Calculated properties

Task: estimate the DFT (PBEsol) result for the band of the Hf-O stretch of O bonded to Hf and Zn (mixed with the Zn-O stretch of O bonded to Hf and Zn; Si-O stretch of OH bonded to Si; one mode per cell) at the reacting site after the step Zn-O-H* + HfCl4 → Zn-O-HfCl3* + HCl (earlier: ZnMe2 binds at O-H and loses Me as CH4, then H2O replaces the grafted group's Me with OH, releasing CH4) on hydroxylated α-cristobalite SiO2(101) (single silanols, 4.9 OH/nm²) (1.6 nm² per periodic cell) (remark: such values missed their lab check in r2SCAN+rVV10; the product may have lower forms).
Answer: vibrational frequency in the harmonic approximation 918 cm⁻¹